LC-ωPBE-D3(BJ)/SMD//B3LYP-D4 predicts that the reaction of SiH(GeH3)2–OH (model compound for SiGe) with HF and the H3O⁺ ion that cleaves the Si–O linkage in water (extra explicit H2O: 3, etchant: 1 mol/L, preassociated, mechanism: associative) (remark: this method missed its lab check) has a largest free energy barrier at 25 °C measured from the reactants or any preceding minimum of 44.1 kJ/mol and a log10 k (Eyring, per bond, k in s⁻¹, 25 °C, 1 M preassociated etchant) of 5.1.
r2SCAN-D4/SMD//B3LYP-D4 gives the breaking of the Si-O bond in a cluster model of SiO2, Si(OSiH3)F2-OSiH3, on reaction with HF2⁻ in the aqueous phase (microsolvated by 6 extra waters, 1 mol/L etchant, associative route) (remark: this method missed its lab check) a largest free energy barrier at 25 °C measured from the reactants or any preceding minimum of 29.4 kJ/mol and a log10 of the pseudo-first-order Eyring rate constant per bond in s⁻¹ at 25 °C and 1 mol/L etchant of 7.6.